Calculations on orthorhombic Na3PS4 (space group Pmn21, No. 31) with PET-MAD-S 1.6 (machine-learned potential) yield an E_form of -1.03 eV per atom.
With DFT-PBEsol, we obtain for hexagonal intermetallic SrLiBi (space group P-6m2, No. 187) an E_form of -0.77 eV per atom.